lutetium tantalate (P-4m2, #115) by PET-OMat-S (machine-learned potential) (remark: without LO-TO splitting) → highest Γ-point phonon frequency 658 cm⁻¹
orthorhombic perovskite GaO3Y by MACE-MPA-0 (machine-learned potential) (remark: without LO-TO splitting) → highest Γ-point phonon frequency 637 cm⁻¹
Hf2Zr2C3N (R3m) by MACE-MPA-0 (machine-learned potential) (remark: without LO-TO splitting) → highest Γ-point phonon frequency 646 cm⁻¹
Ga2CO (R3m) by SevenNet-l3i5 (machine-learned potential) (remark: without LO-TO splitting) → highest Γ-point phonon frequency 648 cm⁻¹